Simulation summary

r²SCAN gives Ga$_8$O$_{11}$ (P2$_1$/m, No. 11) an enthalpy of formation of -1.97 eV per atom.

When HgWO4 (C2/c) is measured, the formation enthalpy is -937 kJ/mol (298 K). r²SCAN+rVV10 predicts that mercury(II) tungstate (C2/c, No. 15) has an enthalpy of formation of -1.74 eV per atom.